Computed values

DFT-r2SCAN gives HfMoO4(TeO3) in P-1 a r2SCAN-calculated ε_inf of 3.54.